amorphous InGaZnO4 with 6.9 OH groups/nm², surface O atom (bonded to Ga and Zn, and to Ga of the adsorbate; 0.6 Å below the adsorbate-free surface's top heavy atom) beside reacted GaMe3 (split into C2H6Ga (on O) and CH3 (on Ga)), surface coverage 0.86 nm⁻² / HSE06 ΔSCF on r²SCAN+rVV10 geometries (remark: its lab check passed, but had no case like this; one small patch, and a learned potential made the glass; the surface is metastable, as it has a lower form; other products may be lower) / binding energy Eb of the oxygen 1s level with respect to the vacuum level of the surface without adsorbates (calibrated to one measured line): 535.13 eV / O 1s BE shift from the substrate signal: 0.60 eV
amorphous TiO2 with 4.1 OH/nm², reaction O-H* + Ru(tmm)(CO)3 → O-Ru(CO)3(tmm·H)* (Ru(tmm)(CO)3 = tricarbonyl(trimethylenemethane)ruthenium) at a full inhibitor layer of trimethoxy(propyl)silane (bound by Si(nPr)(OMe)3 + H* → SiC5H13O2* + CH4O; 2.0 per nm²), less one molecule per cell,, surface cell area 1.46 nm² / r²SCAN+rVV10 (remark: one patch of a glass that a learned potential made) / H–C distance between the reacting atoms in the transition state: 2.06 Å / Ru–O distance between the reacting atoms in the transition state: 2.70 Å / O–H distance between the reacting atoms in the transition state: 0.98 Å / Ru–C distance between the reacting atoms in the transition state: 3.11 Å